We ran r2SCAN on Eu₂ZnVO₂S₂ [P3m1] and found that its ΔEf is -2.08 eV atom⁻¹. When Ni₂ZnGa [Fm3̄m] is calculated with r2SCAN, the ΔEf is -0.33 eV atom⁻¹.